Simulation summary

| Crystal | Case | Functional | Remark | Result |
|---|---|---|---|---|
| bare (001)-oriented monoclinic HfO2 surface | ordered monolayer of the thiol C10H5F17S (R-SH → RS* + H*, R = 1H,1H,2H,2H-perfluorodecyl, H* on a surface anion), packing density 2.53 molecules/nm², 2 per supercell | optB88-vdW on rev-vdW-DF2 geometries | this kind of calculation missed its lab check; such changes were mostly too negative | change in work function on coating (the step in the vacuum level, with no band bending) 0.02 eV |
| anatase-type TiO2 with a clean exposed (101) plane | ordered monolayer of the phosphonic acid C12H27O3P (R-PO(OH)2 → RPO3H* + H*, R = dodecyl, H* on a surface anion), packing density 5.17 molecules/nm², 2 per supercell | optB88-vdW on rev-vdW-DF2 geometries | this kind of calculation missed its lab check; such changes were mostly too negative; protons moved, so the layer isn't quite the equation's product | change in work function on coating (the step in the vacuum level, with no band bending) -1.43 eV |
| pristine (111) facet of Au | ordered monolayer of the thiol C12H10S (R-SH → RS* + ½ H2, R = biphenyl-4-yl), packing density 3.43 molecules/nm², 1 per supercell | rev-vdW-DF2 | this kind of calculation missed its lab check; without the metal adatoms that real thiolates bind; such changes were mostly too negative; without the herringbone reconstruction | change in work function on coating -1.20 eV |
| pristine (110) facet of Mo | ordered monolayer of the sulfonic acid C8H18O3S (R-SO3H → RSO3* + ½ H2, R = octyl), packing density 4.77 molecules/nm², 1 per supercell | optB88-vdW on rev-vdW-DF2 geometries | this kind of calculation missed its lab check; such changes were mostly too negative; noisy by about 0.05 eV | change in work function on coating -3.06 eV |
| bare Cu(111) | ordered monolayer of the thiol C11H24S (R-SH → RS* + ½ H2, R = undecyl), 3.64 molecules per nm², 1 per cell | optB88-vdW on rev-vdW-DF2 geometries | this kind of calculation missed its lab check; without the metal adatoms that real thiolates bind; such changes were mostly too negative; noisy by about 0.05 eV | change in work function on coating -0.96 eV |
| Si(111), with one H on each top Si atom | ordered monolayer of the alkene C6H12 (Si-H* + R-CH=CH2 → Si-CH2CH2R*, R = butyl), 3.13 molecules per nm², 2 per cell | r2SCAN+rVV10 on rev-vdW-DF2 geometries | this kind of calculation missed its lab check; such changes were mostly too negative | change in work function on coating (the step in the vacuum level, with no band bending) -0.61 eV |
| bare TiN(100) | ordered monolayer of the phosphonic acid C6H7O3P (R-PO(OH)2 → RPO3* + H2, R = phenyl), 4.48 molecules per nm², 2 per cell | rev-vdW-DF2 | this kind of calculation missed its lab check; such changes were mostly too negative | change in work function on coating 0.46 eV |
| pristine (111) facet of Ir | ordered monolayer of the phosphonic acid C12H27O3P (R-PO(OH)2 → RPO3H* + ½ H2, R = dodecyl), packing density 3.93 molecules/nm², 1 per supercell | optB88-vdW on rev-vdW-DF2 geometries | this kind of calculation missed its lab check; such changes were mostly too negative; noisy by about 0.05 eV | change in work function on coating -2.03 eV |
| hydroxylated α-Al2O3(0001) slab with 15.3 bridging OH per nm² of surface | ordered monolayer of the silanetriol C11H26O4Si (O-H* + R-Si(OH)3 → O-Si(OH)2R* + H2O, R = 11-hydroxyundecyl), packing density 3.41 molecules/nm², 2 per supercell | BEEF-vdW on rev-vdW-DF2 geometries | this kind of calculation missed its lab check; such changes were mostly too negative; the silanes aren't cross-linked | change in work function on coating (the step in the vacuum level, with no band bending) 1.80 eV |
| bare Ru(0001) | ordered monolayer of the thiol C11H25NS (R-SH → RS* + ½ H2, R = 11-aminoundecyl), 3.97 molecules per nm², 1 per cell | rev-vdW-DF2 | this kind of calculation missed its lab check; such changes were mostly too negative | change in work function on coating -3.16 eV |
| H-passivated Ge(100)-2×1 surface with H–Ge–Ge–H dimers | ordered monolayer of the alkene C4H8 (Ge-H* + R-CH=CH2 → Ge-CH2CH2R*, R = ethyl), packing density 3.13 molecules/nm², 1 per supercell | BEEF-vdW on rev-vdW-DF2 geometries | this kind of calculation missed its lab check; such changes were mostly too negative | change in work function on coating (the step in the vacuum level, with no band bending) -0.67 eV |
| bare Cu2O(111) | ordered monolayer of the carboxylic acid C7H6O2 (R-COOH → RCOO* + H*, R = phenyl, H* on a surface anion), 3.23 molecules per nm², 1 per cell | r2SCAN+rVV10 on rev-vdW-DF2 geometries | this kind of calculation missed its lab check; such changes were mostly too negative; a non-stoichiometric surface may be more stable; protons moved, so the layer isn't quite the equation's product; includes a rearrangement of the surface | change in work function on coating (the step in the vacuum level, with no band bending) -1.87 eV |
| α-cristobalite SiO2(101) surface with 4.9 single silanol groups per nm² | ordered monolayer of the aminosilane C16H34F3NSi (O-H* + R-SiMe2(NMe2) → O-SiMe2R* + HNMe2, R = 12,12,12-trifluorododecyl), packing density 2.45 molecules/nm², 2 per supercell | BEEF-vdW on rev-vdW-DF2 geometries | this kind of calculation missed its lab check; such changes were mostly too negative | change in work function on coating (the step in the vacuum level, with no band bending) -0.46 eV |
| bare wurtzite ZnO(10-10) | ordered monolayer of the thiol C12H26S (R-SH → RS* + H*, R = dodecyl, H* on a surface anion), packing density 3.98 molecules/nm², 2 per supercell | r2SCAN+rVV10 on rev-vdW-DF2 geometries | this kind of calculation missed its lab check; such changes were mostly too negative | change in work function on coating (the step in the vacuum level, with no band bending) -0.64 eV |
| pristine (110) facet of W | ordered monolayer of the phosphonic acid C6H6F9O3P (R-PO(OH)2 → RPO3H* + ½ H2, R = 1H,1H,2H,2H-perfluorohexyl), packing density 3.54 molecules/nm², 1 per supercell | rev-vdW-DF2 | this kind of calculation missed its lab check; such changes were mostly too negative | change in work function on coating -1.02 eV |
| bare (-111)-oriented monoclinic ZrO2 surface | ordered monolayer of the phosphonic acid C18H39O3P (R-PO(OH)2 → RPO3H* + H*, R = octadecyl, H* on a surface anion), packing density 2.25 molecules/nm², 1 per supercell | BEEF-vdW on rev-vdW-DF2 geometries | this kind of calculation missed its lab check; such changes were mostly too negative; protons moved, so the layer isn't quite the equation's product | change in work function on coating (the step in the vacuum level, with no band bending) -0.97 eV |
| pristine (111) facet of Pt | ordered monolayer of the thiol C4H10S (R-SH → RS* + ½ H2, R = butyl), packing density 3.75 molecules/nm², 1 per supercell | BEEF-vdW on rev-vdW-DF2 geometries | this kind of calculation missed its lab check; such changes were mostly too negative | change in work function on coating -1.92 eV |
| bare Co(0001) | ordered monolayer of the carboxylic acid C13H26O2 (R-COOH → RCOO* + ½ H2, R = dodecyl), 3.81 molecules per nm², 1 per cell | rev-vdW-DF2 | this kind of calculation missed its lab check; such changes were mostly too negative | change in work function on coating -1.41 eV |